α-cristobalite SiO2(101) with 4.9 single silanols per nm², band of the bend of OH bonded to Si (mixed with the Si-O stretch of OH bonded to Si; the 3rd highest in wavenumber of 3 such; 2 modes per cell) at the reacting site after the step O-H* + Si(nPr)(OMe)3 → O-Si(OMe)3* + C3H8, 1.6 nm² cell by r2SCAN+rVV10 (remark: such values missed their lab check in r2SCAN+rVV10; the product may have lower forms) → ω<sub>harm</sub> (intensity-weighted mean) 906 cm-1